DFT (PBEsol) predicts that a Mg3H2Cl4(100) slab (I4/mmm, No. 139) (slab thickness = 10.9 Å) has a computed band gap of 4.11 eV. DFT (PBE) predicts that Fe3NiSb3As5 (Pm) has a density of states within about 0.4 eV of the Fermi level of 0.440 states/eV per atom, a spin polarisation near the Fermi level of 5.24 %, a largest spin moment on one atom of 0.570 μB and an energy of mixing from Fe3NiSb8 and Fe3NiAs8 in the P2/m structure of 45.09 meV/atom. DFT (r2SCAN) gives the (110) surface of CoNiSi2 (Pmm2) (6.5 Å film) a net moment of 0.14 μB per atom. In the lab, SiO2 (amorphous) shows an ionisation energy of 9.4 eV. revPBE+D3(BJ) predicts that the (110) surface of β-cristobalite SiO2 (I-42d) (12.5 Å film) has an ionization potential of 8.07 eV. DFT (r2SCAN) gives a neutral vacant Al site (site 2 of 2) in ordered Ga0.6Al0.4N (R3m, No. 160) (40-atom host supercell, chemical potentials taken from the elemental phases) (remark: doubtful: two programs disagree under PBEsol) a defect formation energy of 8.85 eV. DFT (PBE) gives ordered KAu4Sn1.5Ge0.5 (Fmm2, No. 42) a density of states within about 0.4 eV of the Fermi level of 0.339 states/eV per atom. hybrid DFT (HSE06) predicts that In6Te3Se2S (Cm, No. 8) has a computed smallest direct gap of 0.701 eV. DFT (PBE) predicts that ordered Sr0.5Ca0.5HfO2F2 (Pm, No. 6) has a mean distance from Ca to its 8 nearest neighbours of 2.461 Å and a mean distance from Sr to its 8 nearest neighbours of 2.515 Å.